VNpCsBr6 in P312; r²SCAN+U+rVV10; calculated energy gap 1.9 eV
U4GdN4S5 in I4/mmm; DFT-r2SCAN; total magnetic moment per atom 0.2 μB/atom